Calculated properties

## Sb_Ge or Sb_Si at the Ge/Si(110) interface, sheet concentration of 1.59×10¹⁴ atoms/cm²
hybrid DFT (HSE06) results
energy relative to the main interface site (in place of Si, in the interior of Si): -0.02 eV
energy relative to the main interface site (in place of Si, in the third atomic layer of Si): 0.01 eV
energy relative to the main interface site (in place of Ge, in the second atomic layer of Ge): 0.00 eV
energy relative to the main interface site (in place of Ge, in the interior of Ge): -0.02 eV

## Al substituting for Ge or Si at the Si/Si₀.₇₅Ge₀.₂₅(001) interface, sheet concentration of 1.66×10¹⁴ atoms/cm²
DFT (r2SCAN) results
remark: the alloy is an ordered stand-in
energy relative to the main interface site (in place of Si, in the interior of Si0.75Ge0.25): 0.00 eV
energy relative to the main interface site (in place of Ge, in the interior of Si0.75Ge0.25): 0.03 eV
energy relative to the main interface site (in place of Si, in the sixth atomic layer of Si0.75Ge0.25): -0.02 eV
energy relative to the main interface site (in place of Si, in the third atomic layer of Si0.75Ge0.25): 0.00 eV
energy relative to the main interface site (in place of Ge, in the third atomic layer of Si0.75Ge0.25): 0.04 eV
energy relative to the main interface site (in place of Si, in the second atomic layer of Si0.75Ge0.25): 0.01 eV

## C54-TiSi₂(010)//Si(001) interface, Pt on Ti site, sheet concentration of 1.35×10¹⁴ atoms/cm²
DFT (r2SCAN) results
remark: another sort of site lies lower; the contact is strongly strained; an idealized interface; this method failed its lab check
energy relative to the main interface site (in place of Si, in the interior of Si): 1.72 eV
energy relative to the main interface site (in place of Si, in the first atomic layer of Si): -1.68 eV
energy relative to the main interface site (in place of Ti, in the first atomic layer of C54-TiSi2): 0.35 eV
energy relative to the main interface site (in place of Ti, in the second atomic layer of C54-TiSi2): 0.00 eV
energy relative to the main interface site (in place of Ti, in the interior of C54-TiSi2): 0.97 eV

## substitutional Pt on the Ni site at the NiSi₀.₅Ge₀.₅(10-1)/Si₀.₅Ge₀.₅(111) interface, sheet concentration of 1.88×10¹⁴ atoms/cm²
hybrid DFT (HSE06) results
remark: an idealized interface; the same calculation in r2SCAN failed its lab check
energy relative to the main interface site (as an interstitial, in the interface): 0.01 eV
energy relative to the main interface site (in place of Ni, in the second atomic layer of NiSi0.5Ge0.5): 0.00 eV
energy relative to the main interface site (in place of Ni, in the interior of NiSi0.5Ge0.5): 0.25 eV